| Compound | System | Functional | Remark | Result |
|---|---|---|---|---|
| Se-substituted InP (F-43m, P-site dopant fraction 6.25%, dopant concentration 1.2×10²¹ cm⁻³) | periodic array of neutral dopants, at the undoped r2SCAN+rVV10 lattice, no spin-orbit coupling | r²SCAN | the same calculation in HSE06 missed its lab check | calculated bandgap shift upon doping, measured between the host-like band edges -0.032 eV |
| electron-impact ion-pair formation from gas-phase HfOCl2 giving HfCl2⁺ and O⁻ | - | r²SCAN-D4//ωB97X-D3(BJ) | not checked against measurements | thermochemical threshold at 0 K 13.31 eV |
| hydroxylated monoclinic HfO2(001) surface (7.6 bridging OH/nm²) | Cl atom (in Cl4Ta; bonded to Ta; accepting an H bond from O) of the adsorbed product of the step O-H* + TaCl5 → O-TaCl4* + HCl, coverage 0.95 per nm² | r²SCAN+rVV10 | the product may have lower forms | d(Cl–Ta) 2.41 angstrom; H···acceptor distance of the hydrogen bond accepted from O 2.53 angstrom; vertical offset Δz from the highest non-H atom of the pre-adsorption surface 2.7 angstrom |
| wurtzite Al0.75Sc0.25N with Y on 8.33% of the cation sites | (0001) film at 0% biaxial strain, one quasi-random Al32Sc12Y4N48 cell | LDA | not checked against measurements | longitudinal sound velocity v33^D 8.49 km/s |